With r2SCAN, we obtain for an O atom (bonded to 3 In and 1 Zn at 2.06 to 2.41 Å) in amorphous InGaZnO4 (defect-free, quenched sample 1) (remark: such values missed their lab check; a learned potential made the glass; the sign means little, as η is near 1) a ¹⁷O quadrupole coupling constant (C_Q) of -2.09 MHz and an EFG asymmetry parameter η of 0.98.